First-principles data

With DFT (r2SCAN), we obtain for Ba2AgCuSb2 in P-6m2 a volume per atom of 30.7 Å^3/atom.

With DFT-PBEsol, we obtain for ScBiSe in P4/nmm, tetragonal a volume per atom of 24.5 Å^3/atom.